Formula  Case  Theory  Remark  Mean O-Ag ICOHP (added O bonded to 3 Ag, in an fcc hollow) [eV]  Mean O-Ag bond order ICOBI (added O bonded to 3 Ag, in an fcc hollow)
Ag(111) + 1.2 O/nm² (adsorbed on the bare surface)  simulation cell with a 0.86 nm² cross-section parallel to the surface  r2SCAN+rVV10  from a provisional projection  -1.94  0.30